[DFT-PBEsol] GaAlSr2Ba4O2 (I4/mmm, No. 139): density of states N(E) averaged over approximately E_F ± 0.4 eV = 0.675 states/eV per atom, G_VRH = 22.04 GPa, polycrystalline Young's modulus (Hill) = 55.47 GPa, highest Gamma-point phonon wavenumber of the calculated cell = 337.4 1/cm, Hill-averaged Poisson ratio = 0.258, polycrystalline longitudinal sound velocity = 3.747 km/s
[DFT-PBEsol] ScInAl4N6 (Cm): hole eff. mass (directional harmonic avg.) = 1.135 m0, mixing energy relative to ScAl2N3 and InAl2N3 in the Cm structure = 1.382 meV atom⁻¹
[mTASK] Ca2AlTaO6 (P21/c), (010) surface, 5.4 Å film (remark: doubtful): theoretical electronic band gap = 4.83 eV
[HSE06+D3(BJ)] TeBr4 (C2/c, No. 15), neutral point defect Vac_Br (2-fold site), 30-atom cell, Te-rich (remark: doubtful: it includes the strain energy of another functional's geometry): energy of formation = 1.08 eV
[MACE-MPA-0 (machine-learned potential)] Fe4PdPtNi10 (P2/m): G_VRH = 95.37 GPa, polycrystalline Young's modulus (Hill) = 247.9 GPa, highest Gamma-point phonon wavenumber of the calculated cell = 260.8 1/cm, mixing energy relative to Fe2PdNi5 and Fe2PtNi5 in the Pbam structure = 0.118 meV atom⁻¹, Hill-averaged Poisson ratio = 0.300, polycrystalline longitudinal sound velocity = 5.848 km/s
[DFT-HSE06] Zn3NiZr (P21/m, No. 11) (remark: doubtful: it includes the strain energy of another functional's geometry): formation energy = -0.22 eV per atom
[PET-OMAD-S (machine-learned potential)] Hf5Se4 (I4/m, No. 87), neutral point defect Vac_Hf (13-fold site), 27-atom cell, Hf-rich: energy of formation = 1.41 eV
[optB88-vdW] Zn4SrGe3 (P4/mmm, No. 123) (remark: doubtful: it includes the strain energy of another functional's geometry): formation energy = -0.19 eV per atom